Calculated properties

Crystal	Symmetry	System	Method	Remark	E_surf [J/m²]
PbK₂SSe (0 1 0) surface	P2₁/m	4.3 Å thick film	HSE06	-	0.15
GaCoZr₂ (0 1 0) surface	P2₁/m	5.6 Å thick film	vdW-DF3-opt2	doubtful: it includes the strain energy of another functional's geometry	2.03